DFT results

1. Ag2Ga5Zn in C2/m: r2SCAN meta-GGA D(EF) 0.29 per eV per atom
2. V2WRu5 in Pbam: r2SCAN meta-GGA D(EF) 0.46 per eV per atom
3. La7Ni16 in I-42m: r2SCAN meta-GGA D(EF) 0.56 per eV per atom
4. Ba3P4Pd4 in C2/m: r2SCAN meta-GGA D(EF) 0.51 per eV per atom
5. CsCu2Se2 in I4/mmm: r2SCAN meta-GGA D(EF) 0.52 per eV per atom
6. FeGa2Pt5 in Cmmm: r2SCAN meta-GGA D(EF) 0.27 per eV per atom
7. Ag6Cl12In in R-3: r2SCAN+rVV10 D(EF) 0.30 per eV per atom
8. Mn7Ti5 in P-3m1: r2SCAN meta-GGA D(EF) 0.65 per eV per atom
9. BiSn in Fmmm: r2SCAN+rVV10 D(EF) 0.46 per eV per atom
10. Ag2AsBaGe in I4mm: r2SCAN meta-GGA D(EF) 0.24 per eV per atom
11. Ta2PtSe6 in C2/m: r2SCAN+rVV10 D(EF) 0.31 per eV per atom
12. MgSc2Zn2 in P4/mbm: r2SCAN meta-GGA D(EF) 0.59 per eV per atom
13. Ni4ScSi in Cmmm: r2SCAN meta-GGA D(EF) 0.62 per eV per atom
14. BaAuZn2Sn in I4mm: r2SCAN meta-GGA D(EF) 0.36 per eV per atom
15. C2CrV in R-3m: r2SCAN meta-GGA D(EF) 0.31 per eV per atom
16. dhcp Au: r2SCAN meta-GGA D(EF) 0.27 per eV per atom